Simulation summary

When an ordered monolayer of the carboxylic acid C3H6O2 (R-COOH → RCOO* + ½ H2, R = ethyl) on bare Cu(111) (5.21 molecules per nm², 2 per cell) is calculated with rev-vdW-DF2 (remark: this kind of calculation missed its lab check), the monolayer thickness (from the uncoated surface's top atom to the molecules', not counting H) is 4.7 Å.
When the reaction [C4H10O3Si]H* + RuO4 → [C4H10O3Si]RuO3(OH)* at a full inhibitor layer of butyltrihydroxysilane (bound by Si(nBu)(OH)3 → SiC4H11O3* + H*; 2.8 per nm²), less one molecule per cell, on model SiOCH: methylated a-SiO2, 2.8 Si-CH3 nm⁻², 1.4 OH nm⁻² (simulation cell cross-section 1.45 nm²) is calculated with r2SCAN+rVV10 (remark: an unconfirmed saddle; one patch of a glass that a learned potential made; the slab may have a lower form), the reacting H-O distance at the transition state (shorter of two) is 1.09 Å, the reacting H-O distance at the transition state (longer of two) is 1.41 Å and the reacting Ru-O distance at the transition state is 2.28 Å.
We ran r2SCAN+rVV10 on rutile-type TiO2 with 1 substitutional Ba on the Ti sublattice and 1 vacancy on the O sublattice per 16-formula-unit cell (space group P1, fully optimized lattice, most stable atomic arrangement found) (remark: not checked against measurements; the rutile cell is partly reconstructed; the rutile cell can't hold a distortion that may lower it) and found that its share of O in the valence band edge is 0.97, its share of Ti in the conduction band edge is 0.93 and its share of O in the conduction band edge is 0.07.
When a Mo atom (bonded to 2 O and 2 Cl, and to O of the surface) of intact adsorbed MoO2Cl2 on Ir(111)-(2×2) with 0.25 ML of O in fcc sites (coverage 0.98 × 10¹⁴ cm⁻²) is calculated with PBEsol ΔSCF on r2SCAN+rVV10 geometries (remark: its lab check passed, but had no case like this; its calibration, in a metal, may not carry over; a bond of the surface opens; less sure for a transition metal in a compound), the core-level Mo 3d5/2 binding energy (from the Fermi level, calibrated to one measured line) is 229.94 eV.